DFT results

| Crystal | Method | Remark | μ_spin(Ho) [Bohr magnetons] | expt. |
|---|---|---|---|---|
| hcp Ho | r²SCAN+rVV10 | 4f moments left out | 0.34 | ordered moment 9.5 μB (hexagonal, for Ho, neutron diffraction) |